TiTaMo4 (100) surface (Cmmm), slab thickness = 6.7 Å by v2-sregTM => near-Fermi-level density of states (DOS, window half-width ≈ 0.2 eV) 1.181 states/eV per atom
TaCrP (P31m), neutral V(Cr) defect, 27-atom cell, μi = μi(pure element) by r2SCAN+rVV10 (remark: doubtful: it includes the strain energy of another functional's geometry) => E_f 0.75 eV
Hf4FeNiAs2 (Pm) by BEEF-vdW => computed bandgap energy 0.00 eV
ZrAu2Ga (110) surface (Fm-3m), slab thickness = 7.0 Å by PBEsol+SOC => surface formation energy 1.32 J/m2
ullmannite-type IrBiSe (001) surface, slab thickness = 9.4 Å by r2SCAN => ionisation energy 4.70 eV
Mn2RuSn (110) surface (F-43m), slab thickness = 4.3 Å by PBEsol+DMFT => largest screened d-shell local moment in the paramagnetic phase 3.791 μ_B, max. instantaneous d moment 3.906 μ_B
Si3Ge5 (Amm2) by LDA => average volume per atom 22.7 Å^3/atom
MnNi3 (0001) surface (R-3m), slab thickness = 10.1 Å by HSE06 (remark: doubtful: it includes the strain energy of another functional's geometry) => surface formation energy 1.65 J/m2
PdNF (P-1), O(F) defect, substituted fraction x = 1/12 by HSE06 (remark: doubtful: it includes the strain energy of another functional's geometry) => substitutional energy 2.29 eV
Ag2WSe4 (I-42m) by rVV10 => enthalpy of formation -0.15 eV atom⁻¹
Rb2NiS2 (Immm), (100) surface, 10.3 Å film by HSE06 => computed minimum direct energy gap 1.062 eV
Bi2Te2Se (100) surface (P21/m), slab thickness = 12.3 Å by HSE06 => surface formation energy 0.09 J/m2
Bi3AsSe3O4 (Amm2) by PBEsol (remark: doubtful) => reciprocal of the direction-averaged inverse hole effective mass 0.435 m_0
GeCu2O4 (C2/c), Zn substituting for Ge, 1 in 4 by HSE03 => computed energy gap between occupied and unoccupied states 0.241 eV, total spin moment ms of the cell 2 μ_B, largest local magnetic moment (spin contribution) 0.752 μ_B
Nb3VB4 (Cm) by AM05 (remark: doubtful: it includes the strain energy of another functional's geometry) => ΔH_mix relative to NbB (Cmcm) and VB (Cmcm) 43.33 meV per atom
Ca2CoO3 (Immm) by HSE06 => largest local magnetic moment (spin contribution) 0.983 μ_B